Computed values

Q: What does r²SCAN+D4 give for Cd9Zn2HgS12 (Cm) (remark: doubtful: it includes the strain energy of another functional's geometry)?
A: The E_form is -0.80 eV atom⁻¹.

Q: What does PET-OMat-S (machine-learned potential) give for Hf₂InN₃ (Immm)?
A: The E_form is -0.93 eV atom⁻¹.

Q: What does r2SCAN give for Sn₂SSe (R-3m) (remark: doubtful: it includes the strain energy of another functional's geometry)?
A: The E_form is -0.39 eV atom⁻¹.

Task: estimate the PBEsol result for VCrF₆ (R-3).
Answer: E_form -2.73 eV atom⁻¹

Task: estimate the vdW-DF2 result for LaBi₃ (Pm-3m).
Answer: E_form -0.41 eV atom⁻¹

Task: estimate the optB86b-vdW result for PdSe2 (Pa-3) (remark: doubtful: it includes the strain energy of another functional's geometry).
Answer: E_form -0.26 eV atom⁻¹

Q: What does LAK give for Ta₂Nb₄O₁₅ (Cm) (remark: doubtful: it includes the strain energy of another functional's geometry)?
A: The E_form is -3.03 eV atom⁻¹.

Q: What does PBEsol give for Ti₃CrCN₃ (Cm)?
A: The E_form is -1.37 eV atom⁻¹.

Q: What does MACE-MPA-0 (machine-learned potential) give for Sc₂TaNbO₈ (Cm)?
A: The E_form is -3.15 eV atom⁻¹.

Q: What does PET-OMAD-S (machine-learned potential) give for WMoB₄ (P-6m2)?
A: The E_form is -0.43 eV atom⁻¹.

Q: What does PBE give for InAu₂Bi (P-6m2) (remark: doubtful: it includes the strain energy of another functional's geometry)?
A: The E_form is -0.15 eV atom⁻¹.

Q: What does PBEsol give for RuCo₂ (P-3m1) (remark: not the ground state)?
A: The E_form is 0.18 eV atom⁻¹.

Task: estimate the PBEsol result for a nanosheet of HfSn₂Te₅Se.
Answer: E_form -0.35 eV atom⁻¹

Q: What does PBE give for BaSr₂Ca₃Hg₄ (Pm) (remark: doubtful: it includes the strain energy of another functional's geometry)?
A: The E_form is -0.43 eV atom⁻¹.

Q: What does WC give for SnGe₂N₄ (Cc) (remark: doubtful: it includes the strain energy of another functional's geometry)?
A: The E_form is 0.00 eV atom⁻¹.

Task: estimate the rev-vdW-DF2 result for PdWO₄ (Cmmm).
Answer: E_form -1.53 eV atom⁻¹